Simulation summary

[DFT (r2SCAN)] CdLu2S4 thiospinel: density = 5.78 g/cc, energy above the convex hull of competing phases = -23 meV/atom, cohesive energy = 4.97 eV per atom; vs experiment: density 5.91 g/cm³ (spinel, X-ray density)